{"compound": "TiWGe2Si2", "space_group": "F222", "system": "V substituting for Ti, 16.7% V", "method": "optB88-vdW", "density of states within about 0.4 eV of the Fermi energy [states/eV per atom]": 0.408}